Computed values

- gaseous Sn(SH)3⁺, singlet, cation of: tris(sulfanyl)tin: ωB97X-D3(BJ) Hirshfeld charge on Sn 0.65 e, Hirshfeld charge on each SH ligand 0.12 e